Simulation summary

Q: What does MACE-MPA-0 (machine-learned potential) give for ScInB2N4 in I-42m (constrained to the InGaB2N4 lattice)?
A: The second-order elastic constant C44 is 21.27 GPa, the Voigt-Reuss-Hill Poisson ratio ν_VRH is 0.410, the isotropic aggregate VP is 7.827 km/s, the polycrystalline transverse sound velocity is 3.054 km/s and the Debye temperature (elastic) is 489.6 K.